Q: What does RPBE ΔSCF on r2SCAN+rVV10 geometries give for a surface Ru atom (bonded to 2 H and 9 Ru, and to C of the adsorbate; level with the adsorbate-free surface's top heavy atom; one of 3 alike) beside intact adsorbed CH2 on Ru(0001), with a full layer of H in fcc hollows (coverage 0.99 per nm²) (remark: a bond of the surface opens)?
A: The core-level Ru 3d5/2 binding energy (from the Fermi level, calibrated to one measured line) is 279.92 eV and the core-level Ru 3d5/2 binding-energy shift (relative to the substrate's own line) is -0.08 eV.

Task: estimate the r2SCAN ΔSCF on r2SCAN+rVV10 geometries result for a surface Ru atom (bonded to 6 Al and 4 Ru, and to N of the adsorbate; 0.2 Å above the adsorbate-free surface's top heavy atom) beside intact adsorbed HNEtMe on clean RuAl(110) (areal coverage of 1.00 per square nanometer) (remark: its lab check passed, but had no case like this; its calibration, in a metal, may not carry over).
Answer: core-level Ru 3d5/2 binding energy (from the Fermi level, calibrated to one measured line) 278.87 eV